Computed values

aminated monoclinic HfO₂(001) with 3.8 × 10¹⁴ cm⁻² bridging NH₂ and 3.8 × 10¹⁴ cm⁻² bridging OH, reaction N-H* + MoO2Cl2 → N-MoO2Cl* + HCl at a full inhibitor layer of aniline (bound by aniline + NH2* → C6H6N* + NH3; 3.8 per nm²), less one molecule per cell,, 10 Pa gas pressure, 1.06 nm² cell | transition-state theory on HSE06-D3(BJ)//r2SCAN+rVV10 (remark: not checked against measurements; the slab has a lower form; with estimated vibrations) | Arrhenius activation energy of desorption of the gaseous product (400 °C): 0.55 eV | log10 of the rate constant of desorption of the gaseous product in s⁻¹ (400 °C): 11.4